Simulation summary

Tm-doped polar orthorhombic Hf0.5Zr0.5O2 (Pca2₁) with Tm on 18.8% of cation sites and charge-compensating vacancies on 4.69% of O sites, mechanically free, single Hf13Zr13Tm6O61 SQS, monodomain, long axis as 1, polarization as 3, sign of P taken from the fluorite reference / PBEsol (remark: not checked against measurements; the polar phase is strongly distorted) / elastic tensor component C11 341 GPa / elastic tensor component C22 373 GPa / elastic tensor component C33 373 GPa / elastic tensor component C23 133 GPa / elastic tensor component C13 118 GPa / elastic tensor component C12 135 GPa
amorphous InGaZnO4 of low density (5.24 g/cm³), Ga atom (bonded to 4 O; 3.65 Å from the defect) at an O vacancy holding two H (charge 0; as two H on metals; the missing O was bonded to 2 Ga and 1 Zn; nearest metals Ga at 1.7 Å, Ga at 1.9 Å, Zn at 3.4 Å, In at 3.9 Å and Ga at 4.1 Å) / LAK on r²SCAN geometries (remark: such values missed their lab check; a learned potential made the glass) / nuclear quadrupole coupling constant C_Q of ⁷¹Ga -10.4 MHz
hexagonal Ti (space group P6_3/mmc), (01-16) slab, miscut from (0001), without reconstruction / r²SCAN+rVV10 on rescaled PBEsol geometries (remark: not checked against measurements; run without spin, though a magnetic state lies lower) / surface energy per unit area 2.47 J/m² [observed: Ti (phase not stated): mean surface energy 1.7 J/m² (high temperature, printed temperature unit doubtful)]
interstitial H near the Si0.5Ge0.5/Si(001) interface, with the Si0.5Ge0.5 pseudomorphic, 0.0 Å into the Si from interface 1, bonded to 1 Ge + 1 Si at charge +1, bonded to 1 Si at charge -1, Fermi level at the VBM of Si0.5Ge0.5, against H2 molecules / HSE06 (remark: one site in one model; not checked against measurements) / E^f (q = +1) 1.36 eV / E^f (q = 0) 1.82 eV / E^f (q = -1) 1.80 eV
surface dissociation step CH3* + * → CH2* + H* on Al/Rh-terminated RhAl(110) / RPBE//rev-vdW-DF2 (remark: not checked against measurements) / reaction energy with each species adsorbed separately 0.34 eV
an O vacancy in a stack of amorphous HfO2 between Ru(0001) electrodes, 3.3 Å from the electrode's outer plane at interface 1, in the amorphous HfO2, at a site bonded to 3 Hf, 10.5×10¹³ per cm² / PBEsol (remark: one site in one model; only its sign was checked against measurements) / ΔΦB,n (> 0 when the effective work function increases) -0.36 eV
two-atom system of uncharged Li and Pd in free space, lowest-lying state found, central collision (b = 0), energy in the centre-of-mass frame / scalar-relativistic Hartree-Fock (remark: not checked against measurements) / internuclear separation at closest approach for E = 1 eV 1.666 Å / internuclear separation at closest approach for E = 3 eV 1.465 Å / internuclear separation at closest approach for E = 10 eV 1.197 Å / internuclear separation at closest approach for E = 30 eV 0.958 Å / internuclear separation at closest approach for E = 100 eV 0.707 Å / internuclear separation at closest approach for E = 300 eV 0.501 Å
the reaction RuO(MeCp)* → RuO* + (MeCp)* on Ru(0001) / r²SCAN+rVV10//rev-vdW-DF2 (remark: this method puts whole depositions too far uphill) / reaction energy with each species adsorbed separately -0.02 eV
interstitial O in a stack with an a-HfO2 dielectric and Pt(111) top and bottom electrodes, interface #1, 1.7 Å from the electrode's outermost atomic layer, 9.9×10¹³/cm² / LAK (remark: one site in one model; the defect moves or rebonds away from this site; run without spin) / Bader charge transfer from defect to electrode, in electrons gained by the electrode -0.95 / Q_Bader(O) -1.23 e
aqueous Si(OH)3-OSiH3 + HF + H3O⁺ reaction (Si–O cleavage, SiO2 cluster model), 3 additional explicit water molecules, 1 M preassociated etchant, alternative associative pathway, not the lowest path found / ωB97M-V/C-PCM//B3LYP-D4 (remark: this method missed its lab check) / maximum Gibbs energy rise from the reactants or any minimum to a later transition state at 25 °C 72.0 kJ mol⁻¹
the gas-phase dissociative electron attachment e⁻ + AlCl(OiPr) → AlCl + OiPr⁻ / CCSD(T)//ωB97X-D3(BJ) (remark: not checked against measurements) / thermochemical threshold at 0 K 1.09 eV
bare monoclinic HfO2(001), surface Hf atom (bonded to 6 O; 0.9 Å below the adsorbate-free surface's top heavy atom) beside reacted MeOH (split into CH3O (on Hf) and H (on O)), coverage 0.95 per nm² / PBEsol ΔSCF on r²SCAN+rVV10 geometries (remark: its lab check passed, but had no case like this; the surface is metastable, as it has a lower form; its calibration, in a metal, may not carry over; other products may be lower; less sure for a transition metal in a compound) / Hf 4f7/2 core ionization energy (relative to the vacuum level of the surface with no adsorbate, calibrated using one experimental peak) 21.88 eV
cubic diamond (C), Na_i, [defect] = 1×10²⁰ cm⁻³, q = +1, ignoring scattering from mobile carriers / PBEsol (partly with r²SCAN force constants) + T-matrix and Boltzmann transport (remark: the same calculation in r2SCAN missed its lab check on dopants that give free carriers; from a small supercell, whose images affect the defect strongly) / mean defect-induced phonon scattering rate at 4 THz 1.3 ns⁻¹ / mean defect-induced phonon scattering rate at 6 THz 9.1 ns⁻¹ / mean defect-induced phonon scattering rate at 8 THz 52 ns⁻¹ / mean defect-induced phonon scattering rate at 12 THz 360 ns⁻¹ / mean defect-induced phonon scattering rate at 16 THz 160 ns⁻¹ / mean defect-induced phonon scattering rate at 24 THz 260 ns⁻¹
In-doped SiGe (F-43m, 6.25% of Ge sites substituted, 1.5×10²¹ cm⁻³), ordered alloy supercell, periodic charge-neutral doping, pristine r2SCAN lattice constants, SOC not included / HSE06 on r²SCAN geometries (remark: not checked against measurements) / number of free holes per dopant atom 1 / calculated undoped host band gap 1.091 eV
Si, (C_Si + Zn_Si) complex, charge 0, spin 1, about C3v symmetry, nucleus: Si with 4 Si at 2.35 to 2.37 Å, 2.35 Å from the atom with the most spin, mean of 3 alike / r²SCAN on HSE06 geometries (remark: the isotropic part lacks core polarization) / isotropic hyperfine interaction with the ²⁹Si nucleus 2.65 MHz / b(²⁹Si) (A∥ = a + 2b) -0.58 MHz
the reaction CH3C(CH)N* → CH3C(C)N* + H* on Al-terminated Al3Ta(110) / harmonic transition-state theory on RPBE//rev-vdW-DF2 (remark: no saddle, as the path falls straight to the products) / log10 of the forward rate constant in s⁻¹ at 200 °C -4.6 / log10 of the forward rate constant in s⁻¹ at 300 °C -1.7 / log10 of the forward rate constant in s⁻¹ at 400 °C 0.3 / log10 of the reverse reaction rate per site in s⁻¹ at unit coverages and 300 °C 2.6
diamond-cubic Ge (space group Fd-3m), Zn on Ge's site, charge -2, no free-carrier scattering, 1e20 defects/cm³ / PBEsol (partly with r²SCAN force constants) + T-matrix and Boltzmann transport (remark: the same calculation in r2SCAN missed its lab check on dopants that give free carriers; the host's gap nearly or wholly closes in this functional; sensitive to a small gap between the defect's levels) / lattice thermal conductivity κL at 200 K 55.9 W/m·K / lattice thermal conductivity κL at 400 K 28.9 W/m·K / lattice thermal conductivity κL at 600 K 19.1 W/m·K
amorphous mixed oxide of indium, gallium and zinc in the atomic proportions 3:1:2, In atom (bonded to 5 O at 2.08 to 2.22 Å), non-defective cell, melt-quench realization 7 / r2SCAN (remark: such values missed their lab check, which had only other elements; a learned potential made the glass) / ¹¹⁵In nuclear quadrupole coupling constant (C_Q) 117 MHz / asymmetry ηQ of the quadrupole coupling tensor 0.66
single Si adatom on clean NiSi(010) (Pnma setting with b as the shortest axis) / transition-state theory on rev-vdW-DF2 with r²SCAN+rVV10's prefactor (remark: the same calculation in r2SCAN+rVV10 missed its lab check on barriers; the thin slab distorts; the surface is metastable, as it has a lower form) / adatom hop rate per path along the second-easiest diffusion direction at 25 °C 2.4e-06 s⁻¹ / adatom hop rate per path along the second-easiest diffusion direction at 100 °C 0.013 s⁻¹ / adatom hop rate per path along the second-easiest diffusion direction at 250 °C 220 s⁻¹ / adatom hop rate per path along the second-easiest diffusion direction at 400 °C 50000 s⁻¹
amorphous SiO2 with 4.1×10¹⁴ OH/cm², reaction Mo(CO)6 → Mo(CO)5* + CO at a full inhibitor layer of 1,3-dimethylimidazol-2-ylidene (bound by IMe + H* → C5H9N2*; 0.7 per nm²), in-plane cell area 1.45 nm² / HSE06-D3(BJ)//r²SCAN+rVV10 (remark: not checked against measurements; one patch of a glass that a learned potential made; the slab has a lower form) / ΔE_rxn (separated reactants → adsorbed products) -0.33 eV / energy of the separated products relative to the separated reactants -0.10 eV
rearranged form of amorphous Al2O3 with OH, after adsorbing 7.2 HF per nm², removal of one surface atom as H2O(g), 1.11 nm² cell / RPBE//r²SCAN+rVV10 (remark: not checked against measurements; a rebuilt layer, which a real surface needn't reach; an upper bound; one patch of a glass that a learned potential made) / E_removal (easiest site found, any ligands from the surface) 0.35 eV
tetragonal PbTiO3 (space group P4mm), Zr on Ti's site, with the pure elements as reservoirs / rev-vdW-DF2 with HSE06 band edges (remark: not checked against measurements) / midgap formation energy -0.52 eV / stable charge state q at midgap EF 0.00 e
Al(N(CH3)2) adsorbed at the Al/Ir-terminated (110) face of IrAl / r²SCAN+rVV10//rev-vdW-DF2 (remark: the same calculation in rev-vdW-DF2 missed its lab check) / formation energy referenced to solid Al and gas-phase CH4, NH3 and H2 -0.32 eV
gas-phase reaction La(vinyl)3 → LaH(vinyl)2 + C2H2 / ωB97M(2)//PBE0-D3(BJ) (remark: not checked against measurements; the saddle lies below the separated products) / single-step barrier height in enthalpy at 298 K 151.3 kJ mol⁻¹
gas-phase reaction Fe(CO)4(SMe2) → Fe(CO)4 + Me2S / PBE0-D3(BJ) / r(Fe-S), leaving ligand, reactant geometry 2.276 Å / total Wiberg-Mayer bond index to the leaving ligand 0.39 / reciprocal of the compliance constant of the bond that breaks 129 N/m / total Bader charge of the departing ligand in the reactant complex 0.21 e / electronic bond dissociation energy without fragment relaxation 204 kJ mol⁻¹
anatase-phase TiO2 with 2 Lu substituted for Ti and 1 O atom removed in a cell of 8 formula units, most stable configuration found, fully relaxed cell, P1 symmetry, ideal anatase axes with a ≤ b / LDA (remark: not checked against measurements; the anatase cell is probably only metastable; the anatase cell is partly reconstructed) / a-axis length 3.516 Å / lattice constant b 3.673 Å / c-axis lattice constant 10.395 Å / Vf.u. 33.44 Å^3 / maximum lattice angle deviation from 90° 3.8 degrees
rutile modification of TiO2, (110)-oriented film with 25% of the coherent strain on IrO2, P42/mnm symmetry, axes of the ideal rutile cell, a ≤ b, monodomain at 0 K and fixed strain / r²SCAN+rVV10 with PBEsol's Born charges and ε∞ (remark: this method missed its lab check; functionals disagree on whether it's polar; its symmetry isn't settled; one mode may be slightly unstable; undoped rutile TiO2 comes out much too soft) / through-thickness large-signal dielectric constant κ for a ±1 MV/cm field swing 234 / field-induced polarization perpendicular to the film at 1 MV/cm 20.62 μC cm⁻² / capacitive energy density at 1 MV/cm (E ⊥ film plane) 7.62 J/cm³
cubic AlP (space group F-43m), intrinsic stacking fault on (111) / r2SCAN / expansion normal to the fault plane 0.019 Å / −eΔφ across the fault, going toward the cation face (φ = electrostatic potential) 0.066 eV
gaseous TiCpMe, name: (cyclopentadienyl)(methyl)titanium / ωB97M-V//ωB97X-D3(BJ) (remark: not checked against measurements; a ground state's spin is unsure; more diffuse functions might bind the anion more) / electron affinity E(optimized neutral) − E(optimized anion) 0.14 eV / anion VDE 0.12 eV
hexagonal RhB (space group P6_3/mmc), single-crystalline, (10-11) top surface, in-plane current with I ⟂ [-12-10], specularity parameter p = 0 at all surfaces / r²SCAN + a Boltzmann size-effect model (remark: not checked against measurements; its bulk resistivity comes from a calculation that missed its lab check) / square-wire resistivity at 295 K and 5 nm linewidth 38.8 micro-ohm cm / square-wire resistivity at 295 K and 10 nm linewidth 22.7 micro-ohm cm / square-wire resistivity at 295 K and 20 nm linewidth 14.5 micro-ohm cm
gas-phase reaction Al(N(CH3)2)2(dmap) → Al(CH3N(CH3)CH2CH(CH2)O)(N(CH3)2) + HN(CH3)2, dmap: 1-dimethylamino-2-propoxide / r²SCAN+rVV10//PBE0-D3(BJ) (remark: not checked against measurements) / reaction enthalpy ΔrH at T = 298 K 208.5 kJ mol⁻¹
regular Si-Si bonding site near the interface of Si(001) with Si4O5N2, 0.1 Å into the amorphous Si4O5N2 from interface 2, total charge 0, reaction: Si-Si + HF → Si-F + H-Si / r²SCAN+rVV10 (remark: one path at one site in one model; not checked against measurements) / back-reaction barrier, Eb,rev 1.03 eV